Calculated properties

formula & symmetry & theory & result \\
\hline
CuMgRhO$_{4}$ & No. 74 & r2SCAN & distance between the nearest magnesium and oxygen atoms 1.98 Å; distance between the nearest copper and oxygen atoms 2.01 Å; distance between the nearest rhodium and oxygen atoms 2.03 Å \\
AcScMgGe2 & I-4m2 & r2SCAN & distance between the nearest magnesium and germanium atoms 2.76 Å; distance between the nearest scandium and germanium atoms 2.76 Å; distance between the nearest actinium and germanium atoms 3.45 Å \\
LaMgTe$_{2}$ & No. 38 & r2SCAN+rVV10 & distance between the nearest magnesium and tellurium atoms 2.76 Å; distance between the nearest lanthanum and tellurium atoms 3.20 Å \\
La$_{8}$InGa$_{2}$ & No. 71 & r2SCAN & NN La–La separation 2.96 Å; distance between the nearest lanthanum and gallium atoms 3.25 Å; distance between the nearest lanthanum and indium atoms 3.45 Å \\
C$_{16}$H$_{28}$Cl$_{2}$F$_{6}$P$_{2}$Pd & No. 2 & r2SCAN+rVV10 & distance between the nearest carbon and hydrogen atoms 1.09 Å; distance between the nearest carbon and fluorine atoms 1.31 Å; NN C–C separation 1.33 Å; distance between the nearest carbon and phosphorus atoms 1.81 Å; distance between the nearest palladium and chlorine atoms 2.31 Å \\
Sr2DySbO6 & P21/c & r2SCAN & distance between the nearest antimony and oxygen atoms 1.99 Å; distance between the nearest dysprosium and oxygen atoms 2.23 Å; distance between the nearest strontium and oxygen atoms 2.54 Å \\
Ba$_{6}$Sb$_{2}$NSe & No. 14 & r2SCAN+rVV10 & distance between the nearest barium and nitrogen atoms 2.72 Å; distance between the nearest barium and selenium atoms 3.18 Å; distance between the nearest barium and antimony atoms 3.47 Å \\
Ni$_{3}$RhZn$_{4}$ & No. 47 & r2SCAN & distance between the nearest nickel and zinc atoms 2.45 Å; distance between the nearest rhodium and zinc atoms 2.51 Å \\
Sr$_{4}$Au$_{2}$Bi$_{5}$ & No. 10 & r2SCAN+rVV10 & NN Au–Au separation 2.78 Å; distance between the nearest gold and bismuth atoms 2.96 Å; distance between the nearest strontium and gold atoms 3.22 Å; NN Bi–Bi separation 3.29 Å; distance between the nearest strontium and bismuth atoms 3.43 Å \\
FrNaIn$_{2}$Bi$_{2}$ & No. 164 & r2SCAN+rVV10 & distance between the nearest indium and bismuth atoms 3.06 Å; distance between the nearest sodium and indium atoms 3.32 Å; distance between the nearest francium and bismuth atoms 4.00 Å \\
PdSi$_{2}$P$_{3}$ & No. 44 & r2SCAN & distance between the nearest silicon and phosphorus atoms 2.25 Å; distance between the nearest palladium and phosphorus atoms 2.29 Å \\
PmHoO$_{2}$Te & No. 11 & r2SCAN & distance between the nearest holmium and oxygen atoms 2.19 Å; distance between the nearest promethium and oxygen atoms 2.31 Å; distance between the nearest holmium and tellurium atoms 3.17 Å \\
HfGeS$_{4}$ & No. 36 & r2SCAN+rVV10 & NN S–S separation 2.09 Å; distance between the nearest germanium and sulfur atoms 2.32 Å; distance between the nearest hafnium and sulfur atoms 2.59 Å \\
ScPt2Ga7 & I4/mmm & r2SCAN & distance between the nearest platinum and gallium atoms 2.51 Å; NN Ga–Ga separation 2.88 Å; distance between the nearest scandium and gallium atoms 2.88 Å \\
Y2W4Zn3C3 & C2/c & r2SCAN & distance between the nearest tungsten and carbon atoms 2.07 Å; distance between the nearest yttrium and carbon atoms 2.47 Å; NN Zn–Zn separation 2.72 Å \\
Cs4AtCl3 & Cmmm & r2SCAN+rVV10 & distance between the nearest cesium and chlorine atoms 3.41 Å; distance between the nearest cesium and astatine atoms 3.75 Å \\
Cs$_{2}$Cu$_{2}$GeBr$_{6}$ & No. 12 & r2SCAN+rVV10 & distance between the nearest copper and bromine atoms 2.35 Å; distance between the nearest germanium and bromine atoms 2.77 Å; distance between the nearest cesium and bromine atoms 3.71 Å \\
Rb$_{3}$Y$_{2}$ScSe$_{6}$ & No. 12 & r2SCAN+rVV10 & distance between the nearest scandium and selenium atoms 2.76 Å; distance between the nearest yttrium and selenium atoms 2.87 Å; distance between the nearest rubidium and selenium atoms 3.36 Å \\
Hf$_{2}$VFeAl$_{2}$ & No. 38 & r2SCAN & NN V–V separation 2.42 Å; distance between the nearest vanadium and iron atoms 2.47 Å; distance between the nearest iron and aluminum atoms 2.50 Å; distance between the nearest hafnium and aluminum atoms 2.99 Å; distance between the nearest hafnium and vanadium atoms 2.99 Å \\
DyP5 & P21/m & r2SCAN & NN P–P separation 2.16 Å; distance between the nearest dysprosium and phosphorus atoms 2.93 Å \\
RbGd$_{2}$F$_{7}$ & No. 65 & r2SCAN & distance between the nearest gadolinium and fluorine atoms 2.23 Å; distance between the nearest rubidium and fluorine atoms 3.08 Å \\
Sr3Pt3Cu & C2/m & r2SCAN & distance between the nearest platinum and copper atoms 2.47 Å; NN Pt–Pt separation 2.56 Å; distance between the nearest strontium and platinum atoms 3.09 Å; distance between the nearest strontium and copper atoms 3.17 Å \\
Fe$_{6}$ZnInN$_{2}$ & No. 166 & r2SCAN & distance between the nearest iron and nitrogen atoms 1.94 Å; distance between the nearest iron and indium atoms 2.69 Å; distance between the nearest iron and zinc atoms 2.69 Å \\
Na$_{3}$EuF$_{6}$ & No. 148 & r2SCAN & distance between the nearest sodium and fluorine atoms 2.22 Å; distance between the nearest europium and fluorine atoms 2.24 Å \\
K$_{2}$OsBr$_{6}$ (dipotassium hexabromoosmate) & No. 139 & r2SCAN+rVV10 & distance between the nearest osmium and bromine atoms 2.45 Å; distance between the nearest potassium and bromine atoms 3.57 Å \\
K$_{3}$Na$_{3}$FeCl$_{8}$ & No. 12 & r2SCAN+U+rVV10 & distance between the nearest iron and chlorine atoms 2.52 Å; distance between the nearest sodium and chlorine atoms 2.79 Å; distance between the nearest potassium and chlorine atoms 3.05 Å \\
Ti$_{2}$PdPtZn$_{4}$ & No. 115 & r2SCAN & distance between the nearest palladium and zinc atoms 2.65 Å; distance between the nearest titanium and platinum atoms 2.65 Å; distance between the nearest titanium and zinc atoms 2.65 Å; NN Zn–Zn separation 2.65 Å \\
Y$_{5}$Si$_{2}$Sb$_{2}$ & No. 64 & r2SCAN+rVV10 & NN Si–Si separation 2.93 Å; distance between the nearest yttrium and silicon atoms 2.94 Å; distance between the nearest yttrium and antimony atoms 3.09 Å \\
Ag2CuSnSe3S & Cm & r2SCAN+rVV10 & distance between the nearest copper and sulfur atoms 2.25 Å; distance between the nearest copper and selenium atoms 2.39 Å; distance between the nearest tin and sulfur atoms 2.44 Å; distance between the nearest silver and sulfur atoms 2.48 Å \\
Cs$_{2}$SeBr$_{4}$ & No. 139 & r2SCAN+rVV10 & distance between the nearest selenium and bromine atoms 2.62 Å; distance between the nearest cesium and bromine atoms 3.65 Å \\
Ba$_{2}$Ga$_{2}$Ge & No. 12 & r2SCAN & NN Ga–Ga separation 2.45 Å; distance between the nearest gallium and germanium atoms 2.55 Å; distance between the nearest barium and gallium atoms 3.46 Å; distance between the nearest barium and germanium atoms 3.49 Å \\
hexagonal TbRu3B2 & P6/mmm & r2SCAN & distance between the nearest ruthenium and boron atoms 2.19 Å; NN Tb–Tb separation 3.02 Å \\